The ligand transfer F* + Ga(NMe2)3 → NMe2* + GaF(NMe2)2, which hands NMe2 to a top Hf atom (originally bonded to 5 F and 3 O) on fluorinated (-111)-oriented slab of monoclinic HfO2 with 18.3 × 10¹⁴ fluorine atoms per cm² (in-plane supercell area: 1.31 nm2) was studied in HSE06-D3(BJ)//r²SCAN+rVV10 (remark: r2SCAN+rVV10 missed its lab check on barriers; a higher saddle may lie on the way; a lower path may exist; the starting site has a lower form; the surface is metastable, as it has a lower form), where its energy barrier from the adsorbed state equals 0.44 eV, its energy of the TS referenced to the separated reactants equals -0.75 eV, its reverse activation energy from the adsorbed products equals 0.76 eV and its highest overall barrier between any state and a later state, with the desorption step counted equals 1.85 eV.
The reaction H2O(g) → OH* + H* (dissociative adsorption; OH goes to the Si adatom and H to the Si rest atom) at an adatom and the nearest rest atom (bare Si and bare Si) on clean Si(111)-2×2 with adatoms (computational cell spanning 1.54 nm^2) was studied in rev-vdW-DF2//r²SCAN+rVV10 (remark: r2SCAN+rVV10 missed its lab check on barriers), where its reaction barrier with respect to the adsorbed initial state equals 0.17 eV, its E(TS) − E(separated reactants) equals -0.17 eV and its activation barrier for the reverse reaction equals 2.08 eV.
The etch step Cl2(g) → Cl (held as an anion, near the surface but with no covalent bond to it) + Cl (on the site's own Si and its neighbour Ge), with the surface's Si-Ge parted (the first reaction of Cl2 near the Si-Ge back bond of (*Ge)(*GeCl)(*Si)SiCl) on Si0.5Ge0.5(100)-2×1 capped with one Cl per dimer atom (in-plane supercell area: 1.22 nm2) was studied in HSE06-D3(BJ)//r²SCAN+rVV10 with a ωB97M-V cluster correction (remark: r2SCAN+rVV10 missed its lab check on barriers; another bond may react more easily; one random arrangement of the alloy), where its energy barrier from the adsorbed state equals 0.93 eV, its energy of the TS referenced to the separated reactants equals 0.75 eV, its activation energy of the reverse reaction equals 0.54 eV and its max_(i<j) (E_j − E_i) along the reaction path equals 0.93 eV.
Within r²SCAN+rVV10, the reaction O-H* + Si3H8 → O-SiH(SiH3)2* + H2 on non-crystalline SiO2 with 4.1 surface OH groups per square nanometer (1.45 nm² periodic slab model) (remark: this method missed its lab check on barriers; one patch of a glass that a learned potential made; the slab has a lower form) is found to have a reaction barrier from the adsorbed state of 1.65 eV and a transition-state energy referenced to the reactants at infinite separation of 1.00 eV.
Within rev-vdW-DF2//r²SCAN+rVV10, the reaction N-H* + Ru(EtCp)(dmpd) → N-Ru(dmpd)* + EtCpH (Ru(EtCp)(dmpd) = (2,4-dimethylpentadienyl)(ethylcyclopentadienyl)ruthenium) at a full inhibitor layer of butanal (bound by butanal → C4H8O*; 0.9 per nm²) on amorphous Si3N4, surface groups: 4.3 NH2/nm² + 4.3 NH/nm² (1.16 nm² periodic slab model) (remark: not checked against measurements; crowded by its periodic images; its edge-sharing tetrahedra may be unusually reactive; one patch of a glass that a learned potential made; the slab has a lower form) is found to have a reaction barrier from the adsorbed state of 2.10 eV.
The reaction PH2C(CH3)3(g) → PHC(CH3)3* + H* (dissociative adsorption) at the two atoms of one dimer (bare Ge and bare Ge) on otherwise H-covered Ge(001) with a (2×1) reconstruction (2.56 nm² simulation cell) was studied in rev-vdW-DF2//r²SCAN+rVV10 (remark: r2SCAN+rVV10 missed its lab check on barriers), where its energy barrier measured from the adsorbed state equals 0.83 eV, its apparent barrier referenced to separated reactants equals -0.44 eV and its activation energy of the reverse reaction equals 1.07 eV.
Within RPBE//r²SCAN+rVV10, the reaction 2 CH3S* → (CH3S)2 at a full inhibitor layer of methanethiol (bound by MeSH → CH3S* + ½ H2; 6.1 per nm²) on bare Cu(111) (1.48 nm² cell) (remark: r2SCAN+rVV10 missed its lab check on layers' densities and losses) is found to have an activation barrier of 1.35 eV, an energy of reaction to the adsorbed products of 1.26 eV, a reaction energy to the separated products of 0.37 eV and a by-product desorption energy of -0.89 eV.
Within optB88-vdW//r²SCAN+rVV10, the reaction O-[C3H9Si]* + Mo(NtBu)2(NMe2)2 → O-Mo(NtBu)2(NMe2)* + [C3H9Si]NMe2 (Mo(NtBu)2(NMe2)2 = bis(tert-butylimido)bis(dimethylamido)molybdenum) at a full inhibitor layer of (dimethylamino)trimethylsilane (bound by SiMe3(NMe2) + H* → SiC3H9* + C2H7N; 2.7 per nm²) on non-crystalline Al2O3 with 7.2 surface OH groups per square nanometer (1.11 nm² periodic slab model) (remark: not checked against measurements; crowded by its periodic images; one patch of a glass that a learned potential made; the slab has a lower form) is found to have a reaction barrier from the adsorbed state of 2.33 eV.